Calculated properties

r2SCAN+rVV10 predicts that rhombohedral Pd$_{2}$Ca$_{3}$(11$\bar{2}$0) (space group R$\bar{3}$) has a surface energy γ of 0.85 J m-2.
r2SCAN+rVV10 gives orthorhombic MoTiB$_{2}$(111) (space group Amm2) a surface energy γ of 3.53 J m-2.
DFT-r2SCAN gives tetragonal Sn$_{2}$AgSc(100) (space group P4/mmm) a surface energy γ of 0.69 J m-2.
r2SCAN+rVV10 gives the (041) facet of CsLaMgTe₃ (space group No. 63) a surface energy γ of 0.37 J m-2.
DFT-r2SCAN predicts that hexagonal ZnBe$_{3}$Ti$_{2}$(21$\bar{3}$0) (space group P6$_{3}$/mmc) has a surface energy γ of 2.45 J m-2.
r2SCAN+rVV10 predicts that hexagonal VSe$_{2}$(0001) (space group P6$_{3}$/mmc) has a surface energy γ of 0.21 J m-2.
DFT-PBEsol predicts that orthorhombic Mg$_{2}$Sc$_{2}$Y(010) (space group Cmcm) has a surface energy γ of 1.04 J m-2.
r2SCAN+rVV10 gives tetragonal AuCu$_{7}$(001) (space group P4/mmm) a surface energy γ of 1.78 J m-2.
r2SCAN+rVV10 predicts that monoclinic In$_{15}$BSb$_{16}$(001) (space group Cm) has a surface energy γ of 0.48 J m-2.
DFT-r2SCAN gives the (311) surface of CuPt5Se8 (space group F-43m) a surface energy γ of 0.68 J m-2.
DFT-r2SCAN gives trigonal WZr$_{5}$Ba$_{24}$O$_{36}$(120) (space group P$\bar{3}$) a surface energy γ of 0.62 J m-2.
DFT-r2SCAN predicts that the (131) surface of Hf2Ga3Al (space group Cmmm) has a surface energy γ of 1.39 J m-2.